First-principles data

At the PET-OMat-S+D3(BJ) (machine-learned potential) level, CdHgZn3S5 (space group R3m) shows a K_0 of 67 GPa. According to PBEsol, K2SCl6 (space group Fm-3m) has a calculated bandgap of 1.98 eV.